[harmonic transition-state theory on rev-vdW-DF2] elementary step cyclo[C(CH2CH3)CH2CH2CH2CH2]* → cyclo[C(CH2CH3)CH2CH2CH2CH]* + H* on the Rh(111) surface (remark: this method missed its lab check on barriers): log₁₀ of the forward rate constant kf (s⁻¹) at 200 °C = 10.6, log₁₀ of the forward rate constant kf (s⁻¹) at 300 °C = 11.0, log₁₀ of the forward rate constant kf (s⁻¹) at 400 °C = 11.2, 300 °C reverse rate constant per site at unit coverages, log10(k/s⁻¹) = 5.7
[HSE06 + Boltzmann transport with a constant relaxation time] CdLi2Ge [No. 225], relaxed using the r2SCAN functional (remark: the same calculation in r2SCAN missed its lab check on Hall coefficients for a constant mean free path; the lattice has imaginary phonons at 295 K in one or more functionals; the mean Hall coefficient's sign depends on the scattering that is assumed): ordinary RH (295 K, B → 0) = -1.48 ×10⁻¹⁰ m³/C
[rev-vdW-DF2//r²SCAN+rVV10] Si2Cl6 adsorbed on bare bixbyite-structured In2O3(111), molecular adsorbate, areal density 0.56 nm⁻² (remark: not checked against measurements; at best metastable, as a reacted form is lower in r2SCAN+rVV10): adsorption energy E_ads (negative = exothermic) = -0.77 eV
[ωB97X-D3(BJ)] gaseous Ta(iPr)F4⁻, doublet, anion of: tetrafluoro(isopropyl)tantalum: zero-point vibrational energy = 2.720 eV
[ωB97X-D3(BJ)] entrance-channel complex of the gas-phase IrF6 + BH3 → IrHF5 + BH2F exchange reaction, spin quartet: d(B–F) for the bond formed by the reaction = 1.41 Å, Mayer bond order for the boron–fluorine bond established in the course of the reaction = 0.80
[ωB97M-V//PBE0-D3(BJ)] gas-phase reaction AlH2(N(CH3)2) → AlH2 + N(CH3)2 (remark: not checked against measurements): enthalpy of reaction at 298 K = 405.1 kJ/mol
[HISS] H interstitial in amorphous In-Ga-Zn-O (In:Ga:Zn = 4:2:3), 168-atom supercell, sample 5 (remark: a learned potential made the glass; the activation energy is too high, to judge by measurements; the highest saddle's energy is only estimated): long-range Em from the lowest-energy site in the +1 charge state = 1.58 eV
[r²SCAN-D4//ωB97X-D3(BJ)] Cl atom elimination from TaCl4(OSiH3) upon gas-phase electron capture to leave the TaCl3(OSiH3)⁻ anion (remark: not checked against measurements): 0 K thermochemical threshold energy = 2.41 eV
[transition-state theory on rev-vdW-DF2//r²SCAN+rVV10] hydroxylated monoclinic HfO2(-111) surface with 2.3 terminal and 2.3 bridging OH groups per nm², HfCl4 adsorbed, supercell area 1.31 nm², p_gas = 10 Pa (remark: not checked against measurements): log10(equilibrium coverage) of the molecularly adsorbed species at 250 °C, as a fraction of sites and with reactions neglected = 0.0
[transition-state theory on rev-vdW-DF2//r²SCAN+rVV10] W (110), bare, reaction HfCp2Cl2 → Hf(C5H5)2Cl* + Cl* (HfCp2Cl2 = dichlorobis(cyclopentadienyl)hafnium), supercell area 1.13 nm², p_gas = 10 Pa (remark: this method missed its lab check on sticking probabilities; an upper limit; no saddle was found; the adsorbed molecule has a nearly broken bond): log₁₀ of the net reaction rate per surface site (s⁻¹) at 150 °C, side reactions ignored = 4.1, log₁₀ of the net reaction rate per surface site (s⁻¹) at 250 °C, side reactions ignored = 4.1, log₁₀ of the net reaction rate per surface site (s⁻¹) at 350 °C, side reactions ignored = 4.0, log₁₀ of the net reaction rate per surface site (s⁻¹) at 450 °C, side reactions ignored = 2.1
[scalar-relativistic Hartree-Fock] single gas-phase pair of neutral Ru and Ba atoms, lowest state identified, atoms colliding head-on, vs. initial relative kinetic energy (remark: not checked against measurements): distance of closest approach r0 at E = 3 eV = 2.046 Å, distance of closest approach r0 at E = 10 eV = 1.738 Å, distance of closest approach r0 at E = 30 eV = 1.490 Å, distance of closest approach r0 at E = 100 eV = 1.223 Å, distance of closest approach r0 at E = 300 eV = 0.983 Å, distance of closest approach r0 at E = 1000 eV = 0.721 Å
[r²SCAN+rVV10] self-supporting (112)-cut sheet of tetragonal anatase (I41/amd) TiO2 made up of 3 layers of cations, clean surface (remark: not checked against measurements): cation layer 1–2 spacing (surface layer = 1, avg. of both sides) = 2.264 Å
[PBE0-D3(BJ)//ωB97X-D3(BJ)] gas-phase dissociative ionization e⁻ + AlMePh → AlMe + Ph⁺ + 2 e⁻ (remark: not checked against measurements): 0 K thermochemical threshold energy = 10.65 eV
[PBEsol] GaN(10-10) with 1 ML OH atop surface Ga and 1 ML H atop surface N (one per site), band of the bend of NH bonded to three Ga (the lower in wavenumber of 2 such; 2 modes per cell), supercell cross-section 1.0 nm²: intensity-weighted ⟨ν̃_harm⟩ = 937 1/cm
[B3LYP-D4/C-PCM] the first transition state in the aqueous cleavage of the Si-O bond of Si(C2H5)(OH)2-OSiH3 (a cluster model of a low-k film or a silane's monolayer) by acid hydrolysis with H3O⁺, 3 further explicit waters, etchant at 1 mol/L, associative path; at this point: Si-O forms and 2 H transfers: internuclear distance of the scissile Si–O bond to the leaving group = 1.813 Å, imag. freq. (abs. value) = 368 1/cm, forming Si–O bond distance = 2.069 Å, entering group–reaction centre–leaving group angle = 175 °
[ωB97M-V//ωB97X-D3(BJ)] gaseous SnEtCl3, name: trichloro(ethyl)tin: cation energy change on optimisation from the neutral molecule's geometry = -0.83 eV, negative-ion energy change on relaxing from the neutral's geometry = -1.49 eV